{"formula": "tetragonal Cu2InBS4", "sg": "I-4, No. 82", "xc": "DFT (r2SCAN)", "density [g/cm³]": 4.54, "energy above competing phases [meV/atom]": 27, "cohesive energy [eV/atom]": 4.03}
{"formula": "Sm3TmO6", "sg": "Ia-3", "xc": "r2SCAN+rVV10", "density [g/cm³]": 7.63, "energy above competing phases [meV/atom]": 12}
{"formula": "CePt2Be2N", "sg": "I4/mmm", "xc": "DFT (r2SCAN)", "density [g/cm³]": 11.05, "energy above competing phases [meV/atom]": 2, "cohesive energy [eV/atom]": 5.77, "states at Fermi level [per eV per atom]": 0.28}
{"formula": "orthorhombic Pd2In", "sg": "Pnma, No. 62", "xc": "DFT (PBEsol)", "density [g/cm³]": 11.22, "energy above competing phases [meV/atom]": -7, "states at Fermi level [per eV per atom]": 0.44}
{"formula": "monoclinic Gd2Te4O11", "sg": "C2/c, No. 15", "xc": "DFT (r2SCAN)", "density [g/cm³]": 6.56, "energy above competing phases [meV/atom]": -16, "cohesive energy [eV/atom]": 4.81}
{"formula": "β-brass (CuZn)", "sg": "Pm-3m, No. 221", "case": "treated as non-magnetic", "xc": "r2SCAN+rVV10", "density [g/cm³]": 8.72, "cohesive energy [eV/atom]": 3.02, "states at Fermi level [per eV per atom]": 0.23, "expt.": "CuZn (zhanghengite, Pm-3m): density 8.32 g/cm³ (calculated from X-ray cell)"}
{"formula": "monoclinic Ba(N3)2", "sg": "P2_1/m, No. 11", "xc": "DFT (r2SCAN)", "density [g/cm³]": 3.23, "energy above competing phases [meV/atom]": 65, "cohesive energy [eV/atom]": 4.63, "expt.": "density 3.22 g/cm³"}
{"formula": "orthorhombic W15Ru48Al", "sg": "Fmm2, No. 42", "xc": "DFT (r2SCAN)", "density [g/cm³]": 14.11, "energy above competing phases [meV/atom]": 21, "cohesive energy [eV/atom]": 6.70, "states at Fermi level [per eV per atom]": 0.97}
{"formula": "cubic Zn2Ni3SbO8", "sg": "P4_332, No. 212", "xc": "DFT (r2SCAN)", "density [g/cm³]": 6.20, "energy above competing phases [meV/atom]": -18, "cohesive energy [eV/atom]": 4.45}
{"formula": "triclinic SrLa8Sc7O24", "sg": "P-1, No. 2", "xc": "hybrid DFT (HSE06)", "density [g/cm³]": 5.74, "energy above competing phases [meV/atom]": 75}
{"formula": "trigonal NaGdHgF6", "sg": "P3, No. 143", "xc": "DFT (r2SCAN)", "density [g/cm³]": 7.22, "energy above competing phases [meV/atom]": -4, "cohesive energy [eV/atom]": 4.38}
{"formula": "tetragonal Sm2Au2Cd", "sg": "P4/mbm, No. 127", "xc": "r2SCAN+rVV10", "density [g/cm³]": 11.19, "energy above competing phases [meV/atom]": 6, "states at Fermi level [per eV per atom]": 0.76}
{"formula": "triclinic AgAu3In4Te8", "sg": "P1, No. 1", "xc": "r2SCAN+rVV10", "density [g/cm³]": 6.87, "cohesive energy [eV/atom]": 3.09}
{"formula": "tetragonal Zn2GeSe4", "sg": "I-4, No. 82", "xc": "DFT (r2SCAN)", "density [g/cm³]": 5.15, "energy above competing phases [meV/atom]": 16, "cohesive energy [eV/atom]": 3.02}
{"formula": "SmCuAl3", "sg": "I4mm", "xc": "DFT (r2SCAN)", "density [g/cm³]": 5.30, "energy above competing phases [meV/atom]": -21, "states at Fermi level [per eV per atom]": 0.24}
{"formula": "cubic Tb3Ni6Ge2", "sg": "Im-3m, No. 229", "xc": "DFT (r2SCAN)", "density [g/cm³]": 9.48, "energy above competing phases [meV/atom]": 30, "states at Fermi level [per eV per atom]": 0.30}
{"formula": "monoclinic U2Pt3Al", "sg": "C2/m, No. 12", "xc": "DFT (r2SCAN)", "density [g/cm³]": 15.18, "energy above competing phases [meV/atom]": 0, "cohesive energy [eV/atom]": 6.19, "states at Fermi level [per eV per atom]": 0.95}
{"formula": "cubic Mg6Ni16Ge7", "sg": "Fm-3m, No. 225", "xc": "DFT (r2SCAN)", "density [g/cm³]": 7.08, "energy above competing phases [meV/atom]": -36, "cohesive energy [eV/atom]": 4.21, "states at Fermi level [per eV per atom]": 0.65}
{"formula": "ZnS2O6F2", "sg": "R-3", "xc": "DFT (r2SCAN)", "density [g/cm³]": 2.87, "energy above competing phases [meV/atom]": -47, "cohesive energy [eV/atom]": 4.03}
{"formula": "monoclinic NaSn2Se3", "sg": "C2/m, No. 12", "xc": "r2SCAN+rVV10", "density [g/cm³]": 5.46, "energy above competing phases [meV/atom]": 30, "cohesive energy [eV/atom]": 3.38, "states at Fermi level [per eV per atom]": 0.25}
{"formula": "tetragonal Cd2SbBr", "sg": "I-42d, No. 122", "xc": "r2SCAN+rVV10", "density [g/cm³]": 5.18, "energy above competing phases [meV/atom]": 75, "cohesive energy [eV/atom]": 2.08}
{"formula": "tetragonal CaLa2S2F4", "sg": "I4/mmm, No. 139", "xc": "DFT (r2SCAN)", "density [g/cm³]": 4.90, "energy above competing phases [meV/atom]": 5, "cohesive energy [eV/atom]": 5.86}
{"formula": "orthorhombic Zr36Ga12CO12", "sg": "Pmm2, No. 25", "case": "treated as non-magnetic", "xc": "DFT (r2SCAN)", "density [g/cm³]": 7.01, "cohesive energy [eV/atom]": 6.06, "states at Fermi level [per eV per atom]": 0.483}
{"formula": "orthorhombic Tc2Co3Al", "sg": "Cmmm, No. 65", "case": "treated as non-magnetic", "xc": "DFT (r2SCAN)", "density [g/cm³]": 9.22, "cohesive energy [eV/atom]": 5.02, "states at Fermi level [per eV per atom]": 0.893}